1. Al2 Ba1 S4 in Cccm: GGA-PBEsol bulk modulus 36 GPa
2. ordered Zn₀.₂₅Hg₀.₇₅S₀.₅Te₀.₅ in R3m: GGA-PBEsol elastic constant C44 14.23 GPa, Poisson's ratio (Hill average) 0.354, longitudinal speed of sound in a polycrystal 3.167 km/s, transverse speed of sound in a polycrystal 1.504 km/s, elastic Debye temperature 165.6 K
3. Au2 Bi1 Na4 P1 in Amm2: r2SCAN meta-GGA (remark: without LO-TO splitting) highest zone-center phonon 314 cm⁻¹
4. In1 S3 Sb1 in Cmc2₁: r2SCAN+D3(BJ) volume 24 Å³ per atom
5. Li2 O1 in P4₂/mnm, -3.6% biaxial strain in the (110) plane: PBE0 calculated smallest direct gap 5.743 eV
6. Au2 Ca1 In1 in P4/mmm: DFT-LDA density of states within about 0.2 eV of the Fermi level 0.368 states/eV per atom, mean Fermi velocity 8.779 10⁵ m/s
7. Mg1 Mo1 Pt6 in P4/mmm: EAM (force field) volume 16 Å³ per atom
8. Cu2 Ge1 Te4 Zn1 in I4̄: vdW-DF3-opt2 lowest optical phonon at the zone centre (negative if imaginary) 49.41 cm⁻¹